With PBE, we obtain for a neutral Se-on-Pb antisite defect in rock-salt lead(II) selenide (Fm-3m, cubic) (32-atom cell, Se-rich) (remark: doubtful) a defect formation energy of 1.38 eV.
With r²SCAN, we obtain for a neutral Zn-on-Cd antisite defect (site 2 of 2) in magnesium cadmium zinc oxide MgCd$_{2}$ZnO$_{4}$ (Pm, monoclinic) (32-atom cell, from the pure elements) a defect formation energy of -0.83 eV.
With PET-OMat-S (machine-learned potential), we obtain for a neutral Ca-on-Sb antisite defect (site 1 of 4) in barium calcium antimonide BaCaSb$_{4}$ (Pm, monoclinic) (24-atom cell, from the pure elements) a defect formation energy of -0.17 eV.
Calculations on a neutral F interstitial in Ge4STe3 (Cm) (32-atom cell, from the pure elements) with PET-MAD-S 1.6 (machine-learned potential) yield a defect formation energy of -2.69 eV.
With optB86b-vdW, we obtain for a neutral vacant B site (next to 4 N) in B$_{3}$N$_{2}$P (P3m1, trigonal) (24-atom cell, from the pure elements) (remark: doubtful: it includes the strain energy of another functional's geometry) a defect formation energy of 2.98 eV.
With r²SCAN, we obtain for a neutral vacant P site in strontium copper phosphide SrCuP (P6$_{3}$/mmc, hexagonal) (24-atom cell, from the pure elements) a defect formation energy of 4.04 eV.
Calculations on a neutral vacant As site (site 3 of 3) in In$_{6}$N$_{2}$As$_{3}$Sb (P3m1, trigonal) (36-atom cell, from the pure elements) with MACE-MPA-0 (machine-learned potential) yield a defect formation energy of 1.53 eV.
With PBE, we obtain for the neutral P self-interstitial in Ru$_{2}$PSb (Pmn2$_{1}$, orthorhombic) (32-atom cell, from the pure elements) a defect formation energy of 1.71 eV.
Calculations on a neutral Sn vacancy (3-fold site) in Sn2GeSTe2 (P3m1) (24-atom cell, from the pure elements) with revPBE (remark: doubtful: it includes the strain energy of another functional's geometry) yield a defect formation energy of 0.69 eV.
With PBE, we obtain for a neutral Ag vacancy (next to 8 Ag, 2 In and 2 Sn) in Ag6InSn (P4/mmm) (32-atom cell, from the pure elements) (remark: doubtful: it includes the strain energy of another functional's geometry) a defect formation energy of 0.32 eV.
Calculations on the neutral Ir self-interstitial in potassium iridium oxide K$_{4}$IrO$_{4}$ (I4/m, tetragonal) (36-atom cell, from the pure elements) with r²SCAN+D3(BJ) (remark: doubtful: it includes the strain energy of another functional's geometry) yield a defect formation energy of 2.61 eV.
Calculations on a neutral Se-on-Pd antisite defect (next to 6 Te) in Pd$_{2}$Te$_{2}$SeS (P3m1, trigonal) (36-atom cell, from the pure elements) with LDA (remark: doubtful: it includes the strain energy of another functional's geometry) yield a defect formation energy of 1.20 eV.
With PBEsol, we obtain for a neutral Zn-on-P antisite defect in lithium zinc thiophosphate (I-4, tetragonal) (35-atom cell, from the pure elements) a defect formation energy of 3.63 eV.
Calculations on the neutral N interstitial in C15 CaAl$_{2}$ (Fd-3m, cubic) (24-atom cell, Ca-rich) with LAK (remark: doubtful: it includes the strain energy of another functional's geometry) yield a defect formation energy of -0.68 eV.
With PBE, we obtain for a neutral vacant Se site (site 2 of 4) in a sheet of TaNbWSe$_{4}$S$_{2}$ (27-atom cell, from the pure elements) (remark: doubtful: it includes the strain energy of another functional's geometry) a defect formation energy of 2.60 eV.
Calculations on a neutral vacant Ga site (site 2 of 3) in indium gallium aluminum phosphide In$_{2}$Ga$_{3}$AlP$_{6}$ (P3m1, trigonal) (36-atom cell, from the pure elements) with r²SCAN+D3(BJ) (remark: doubtful: it includes the strain energy of another functional's geometry) yield a defect formation energy of 4.94 eV.